a collision-limit estimate on PBE0-D3(BJ) predicts that the gas-phase reaction La(iBu)Cl2 → LaCl2 + iBu (remark: not checked against measurements) has an upper-bound log10 k(p→∞) at 200 °C, with k in s⁻¹ of -10.6, an upper-bound log10 k(p→∞) at 300 °C, with k in s⁻¹ of -5.3 and an upper-bound log10 k(p→∞) at 400 °C, with k in s⁻¹ of -1.6. ωB97X-D3(BJ) predicts that gaseous ZnEt2(NHMe2) (name: (dimethylamine)diethylzinc) has a distance from central Zn to ligand C of 1.983 Å, a r(Zn-N) of 2.281 Å, a bond angle ∠(C–Zn–C) of 157 deg, a smallest ∠(C–Zn–N) of 101 deg and a max. bond angle C-Zn-N of 102 deg. r²SCAN-D4//ωB97X-D3(BJ) predicts that the gas-phase electron-impact dissociative ionization POI2 + e⁻ → O⁺ + PI2 + 2e⁻ (remark: not checked against measurements) has a 0 K thermochemical threshold energy of 18.73 eV. r2SCAN gives wurtzite-structure GaN with 8.33% of its cation sites occupied by Y ((0001) film at -2% biaxial strain, one quasi-random Ga44Y4N48 cell, single domain) (remark: the same calculation in r2SCAN+rVV10 missed its lab check) an effective piezoelectric coefficient d33,f of a clamped film along the film normal of 1.97 pm/V. r²SCAN+rVV10 gives the reaction Si-C + HF → Si-F + H-C of one molecule with one Si-C bond in hydrogenated amorphous silicon carbonitride (a-SiCN:H, 39 at.% H, Si36N22C28H54 cell) (at one 1.92 Å bond picked for a low transition state, with the attacked Si bonded to 2 N and 2 C, and the leaving C to 1 H and 3 Si at angles of 93°, 102° and 146° to the bond, in the product) (remark: the glass is a bond-switching model) a d(Si–C) between the attacked and leaving atoms of 3.06 Å, an internuclear distance r between the attacked silicon and the fluorine of the attacking molecule of 1.62 Å, a distance between the attacking molecule's fluorine and the transferring hydrogen of 1.88 Å and a distance between the leaving C and the transferred H of 1.09 Å. PBEsol ΔSCF on r²SCAN+rVV10 geometries predicts that a C atom (in C4F5; bonded to 2 F and C, and to Si of the surface) of reacted hexafluorobutadiene (split into C4F5 (on Ni and Si) and F (on Si)) on NiSi(010) (clean surface, Pnma indexing, b = shortest axis) (coverage 0.89 per nm²) (remark: not checked against measurements; the thin slab distorts; the surface is metastable, as it has a lower form; other products may be lower) has a C 1s binding energy shift with respect to C bound to 2 F and another C in gaseous C4F6 (adsorbate-free surface's work function added) of -3.53 eV. RPBE//rev-vdW-DF2 gives an adlayer of atomic H on Si-terminated tetragonal WSi2(112) (1.24 nm² cell) (remark: not checked against measurements) an average formation energy per adsorbate at a coverage of 16.9 nm⁻², relative to gas-phase H2 of -0.06 eV. r²SCAN+rVV10 gives 6-atom Bi cluster on H-passivated Si(111) with one H per surface Si atom (lowest form found, unreacted with the surface) (remark: this method missed its lab check; rests on an intact structure that is metastable against reacting with the surface; the program warned about an electronic state) a dissociation energy for loss of one atom as an isolated adatom of 2.31 eV. rev-vdW-DF2 gives Cl substituting for one Rh atom 0.7 Å beneath the stepped Rh(211) surface (Cl relaxes off the site) (remark: this method missed its lab check on pure metals; metastable, as the impurity lies lower away from the site) a Cl_Rh defect formation energy with chemical potentials fixed by gas-phase HCl minus ½ H2 for Cl and the elemental solid for Rh of -0.01 eV and an impurity segregation energy, E(this site) − E(same site type 4.5 Å deep) of -3.45 eV. r²SCAN+rVV10//rev-vdW-DF2 predicts that the iridium fluoride IrF6 in Pnma (remark: not checked against measurements; open d shells are described poorly without a U) has an enthalpy of formation at 298 K from solid Ir and F2 gas at 1 bar (harmonic approximation) of -1.627 eV per atom. HSE06 gives the cross-layer N_SV_S complex in suspended monolayer 2H-MoS2 (remark: not checked against measurements) a pair binding energy (neutral defects, isolated defects minus complex) of 1.00 eV. harmonic transition-state theory on RPBE//rev-vdW-DF2 predicts that the reaction Si2* → 2 Si* on Ni-terminated δ-Ni2Si(100) (axes b < a < c) (remark: the surface itself rearranges; the saddle has no imaginary mode on a rigid slab) has a log10(k_rev/s⁻¹) at 300 °C, per site at unit coverages of 8.5. r²SCAN+rVV10 predicts that the reaction OH* + BuSH → SBu* + H2O (BuSH = butanethiol) on Si0.5Ge0.5(100), with OH on each dimer's Si and H on its Ge, on alternate sides of the row (1.22 nm² cell) (remark: one random arrangement of the alloy) has a d_Si-S (new bond, product state) of 2.15 Å. PBEsol ΔSCF on r²SCAN geometries predicts that a phosphorus substitutional on silicon complexed with a sulfur substitutional on oxygen in alpha-quartz SiO2 (charge +1, atom: P with 3 O at 1.53 to 1.55 Å and 1 S at 2.00 Å, part of the defect) (remark: such values missed their lab check, which had only other elements) has a P 2p core-level binding energy shift relative to substitutional P on the Si site in charge state +1 of -0.80 eV. rev-vdW-DF2 gives CH3* + O* -> CH2* + OH* on Mo (321) (remark: not checked against measurements) a surface reaction energy ΔE, each adsorbate in its own cell of 0.70 eV. PBE0-D3(BJ) gives gaseous Si(NMe2)3(NEt2) a molecular dipole moment of 0.12 D, a HOMO level of -5.83 eV, a calculated H-L gap of 5.58 eV, a zero-point vibrational energy (ZPVE) of 1022.6 kJ mol⁻¹, a S°(298 K) of 619 J/(mol K) and a harmonic wavenumber of the strongest infrared band of 2971 cm-1.